Formula & Case & Theory & Remark & Result \\
\hline
amorphous MoO3 with 4.1 OH per nm² (a model of molybdenum's native oxide) & reaction O-H* + Hf(NMe2)4 → O-Hf(NMe2)3* + HNMe2 (Hf(NMe2)4 = tetrakis(dimethylamido)hafnium) at a full inhibitor layer of acetic acid (bound by AcOH + OH* → C2H3O2* + H2O; 4.1 per nm²), less one molecule per cell,, 1.46 nm² cell, gas at 10 Pa & transition-state theory on rev-vdW-DF2//r2SCAN+rVV10 & not checked against measurements; a structure isn't fully relaxed; from a constrained structure, not a true saddle; one patch of a glass that a learned potential made; the reference layer relaxed to a lower form; the true top may be higher; with estimated vibrations & log10 of the reaction probability per collision (250 °C) 0.0 \\
amorphous SiO2 film surface with an areal OH density of 4.1/nm² & reaction [C4H9O3P]H* + Hf(NEtMe)4 → [C4H9O3P]Hf(NEtMe)3* + HNEtMe (Hf(NEtMe)4 = tetrakis(ethylmethylamido)hafnium) at a full inhibitor layer of butylphosphonic acid (bound by BuPO3H2 + OH* → PC4H10O3* + H2O; 3.4 per nm²), less one molecule per cell,, cell footprint 1.45 nm², gas pressure set to 10 Pa & transition-state theory on rev-vdW-DF2//r2SCAN+rVV10 & not checked against measurements; an upper limit; one patch of a glass that a learned potential made; the slab has a lower form; with estimated vibrations & log10 of the reaction probability per collision (250 °C) 0.0 \\
homogeneous gas reaction in which Ga(CH3)3 and SiH(CH3)3 swap ligands to yield GaH(CH3)2 and Si(CH3)4 & - & transition-state theory with Eckart tunneling on ωB97M-V//ωB97X-D3(BJ) & not checked against measurements & log10 of the reaction probability per collision (100 °C, high-pressure limit) -22.9; log10 of the reaction probability per collision (200 °C, high-pressure limit) -19.3; log10 of the reaction probability per collision (300 °C, high-pressure limit) -17.0; log10 of the reaction probability per collision (400 °C, high-pressure limit) -15.4 \\
homogeneous gas reaction in which NbF5 and AlH3 swap ligands to yield NbHF4 and AlH2F & - & transition-state theory with Eckart tunneling on ωB97M-V//ωB97X-D3(BJ) & not checked against measurements; in ωB97M-V at 300 °C it's limited by collisions, so only an upper bound; overstated, as the saddle lies below the reactants & log10 of the reaction probability per collision (100 °C, high-pressure limit) 0.0; log10 of the reaction probability per collision (200 °C, high-pressure limit) 0.0; log10 of the reaction probability per collision (300 °C, high-pressure limit) 0.0; log10 of the reaction probability per collision (400 °C, high-pressure limit) 0.0 \\
the gas-phase reaction CH3CH2OH + cyclo[OSiH2OSiH2OSiH2] → CH3CH2OSiH2OSiH2OSiH2OH & second reactant: a molecular model of a siloxane ring of three Si; surface modeled: silica & transition-state theory with Eckart tunneling on ωB97M-V//ωB97X-D3(BJ) & not checked against measurements & log10 of the reaction probability per collision (100 °C, high-pressure limit) -16.7; log10 of the reaction probability per collision (200 °C, high-pressure limit) -14.3; log10 of the reaction probability per collision (300 °C, high-pressure limit) -12.7; log10 of the reaction probability per collision (400 °C, high-pressure limit) -11.6 \\
amorphous Al2O3 film surface with an areal OH density of 7.2/nm² & reaction O-H* + MoOCl4 → O-MoOCl3* + HCl at a full inhibitor layer of aniline (bound by aniline + OH* → C6H6N* + H2O; 4.5 per nm²), cell footprint 1.11 nm², gas pressure set to 10 Pa & transition-state theory on r2SCAN+rVV10 & not checked against measurements; from a constrained structure, not a true saddle; one patch of a glass that a learned potential made; the slab has a lower form; with estimated vibrations & log10 of the reaction probability per collision (400 °C) -23.1 \\
gas-phase abstraction Ru(chd)(CO)3 + CH3 → Ru(cyclo[CH2CHCHCHCHCH])(CO)3 + CH4 & chd: 1,3-cyclohexadiene & transition-state theory with Eckart tunneling on ωB97M-V//ωB97X-D3(BJ) & not checked against measurements & log10 of the reaction probability per collision (100 °C, high-pressure limit) -8.0; log10 of the reaction probability per collision (200 °C, high-pressure limit) -7.2; log10 of the reaction probability per collision (300 °C, high-pressure limit) -6.7; log10 of the reaction probability per collision (400 °C, high-pressure limit) -6.2 \\
the gas-phase abstraction TiCpCl3 + CH3 → TiCpCl2 + CH3Cl & - & transition-state theory with Eckart tunneling on ωB97M-V//ωB97X-D3(BJ) & not checked against measurements & log10 of the reaction probability per collision (100 °C, high-pressure limit) -10.5; log10 of the reaction probability per collision (200 °C, high-pressure limit) -9.3; log10 of the reaction probability per collision (300 °C, high-pressure limit) -8.4; log10 of the reaction probability per collision (400 °C, high-pressure limit) -7.8 \\
amorphous HfO2 with 6.7 OH per square nanometre, following O-H* + MoO2Cl2 → O-MoO2Cl* + HCl & reaction MoO2Cl* + H2 → MoHO2* + HCl, cell footprint 1.19 nm², gas pressure set to 10 Pa & transition-state theory on HSE06-D3(BJ)//r2SCAN+rVV10 & not checked against measurements; no saddle was found; one patch of a glass that a learned potential made & log10 of the reaction probability per collision (250 °C) -14.2 \\
gas-phase abstraction Cu(iPr-amd) + OH → Cu(CH3CH(CH2)NC(CH3)NCH(CH3)CH3) + H2O & iPr-amd: N,N'-diisopropylacetamidinate & transition-state theory with Eckart tunneling on ωB97M-V//ωB97X-D3(BJ) & not checked against measurements; in ωB97M-V at 300 °C it's limited by collisions, so only an upper bound; overstated, as the saddle lies below the reactants; the pair may be trapped as a complex & log10 of the reaction probability per collision (100 °C, high-pressure limit) 0.0; log10 of the reaction probability per collision (200 °C, high-pressure limit) 0.0; log10 of the reaction probability per collision (300 °C, high-pressure limit) 0.0; log10 of the reaction probability per collision (400 °C, high-pressure limit) -0.1 \\
clean TiN(100) & reaction [C2H3O2]* + Mo(C6H6)2 → [C2H3O2]Mo(C6H6)* + C6H6 at a full inhibitor layer of acetic acid (bound by AcOH → C2H3O2* + ½ H2; 5.6 per nm²), less one molecule per cell,, cell footprint 1.78 nm², gas pressure set to 10 Pa & transition-state theory on rev-vdW-DF2//r2SCAN+rVV10 & not checked against measurements; a structure isn't fully relaxed; from a constrained structure, not a true saddle; with estimated vibrations & log10 of the reaction probability per collision (250 °C) -30.6 \\
the gas-phase ligand exchange AlF3 + SiH2I2 → AlF2I + SiH2FI & - & transition-state theory with Eckart tunneling on ωB97M-V//ωB97X-D3(BJ) & not checked against measurements; overstated, as the saddle lies below the reactants & log10 of the reaction probability per collision (100 °C, high-pressure limit) -4.3; log10 of the reaction probability per collision (200 °C, high-pressure limit) -4.4; log10 of the reaction probability per collision (300 °C, high-pressure limit) -4.5; log10 of the reaction probability per collision (400 °C, high-pressure limit) -4.6 \\
the gas-phase silylation Ta((CH3)3CN)(N(CH3)2)3 + SiH4 → Ta((CH3)3CN)(N(CH3)2)2(SiH3) + HN(CH3)2 & - & transition-state theory with Eckart tunneling on ωB97M-V//ωB97X-D3(BJ) & not checked against measurements & log10 of the reaction probability per collision (100 °C, high-pressure limit) -20.8; log10 of the reaction probability per collision (200 °C, high-pressure limit) -17.2; log10 of the reaction probability per collision (300 °C, high-pressure limit) -14.7; log10 of the reaction probability per collision (400 °C, high-pressure limit) -13.0 \\
clean molybdenum (110) surface & reaction Mo(PhEt)2 → C16H19Mo* + H* (by C-H scission; Mo(PhEt)2 = bis(ethylbenzene)molybdenum) at a full inhibitor layer of pyridine (bound by pyridine → C5H4N* + ½ H2; 4.6 per nm²), cell footprint 1.54 nm², gas pressure set to 10 Pa & transition-state theory on optB88-vdW//r2SCAN+rVV10 & not checked against measurements; a structure isn't fully relaxed; with estimated vibrations & log10 of the reaction probability per collision (250 °C) -14.6 \\
gas-phase reaction HfI4 + HOSiH2OSiH2OH → Hf(OSiH2OSiH2OH)I3 + HI & second reactant: a molecular model of a pair of neighbouring silanols; surface modeled: silica & transition-state theory with Eckart tunneling on ωB97M-V//ωB97X-D3(BJ) & not checked against measurements; a proton relay through the neighboring OH wasn't searched, and can be far lower; another of the model's groups binds in the highest saddle, which may lie too low; overstated, as the saddle lies below the reactants & log10 of the reaction probability per collision (100 °C, high-pressure limit) 0.0; log10 of the reaction probability per collision (200 °C, high-pressure limit) -0.5; log10 of the reaction probability per collision (300 °C, high-pressure limit) -1.5; log10 of the reaction probability per collision (400 °C, high-pressure limit) -2.2 \\
bare W(110) & reaction Mo(CO)6 → Mo(CO)5* + CO* at a full inhibitor layer of (dimethylamino)trimethylsilane (bound by SiMe3(NMe2) → SiC5H14N* + ½ H2; 2.0 per nm²), less one molecule per cell,, 1.48 nm² cell, gas at 10 Pa & transition-state theory on r2SCAN+rVV10 & not checked against measurements; an upper limit; with estimated vibrations & log10 of the reaction probability per collision (250 °C) 0.0 \\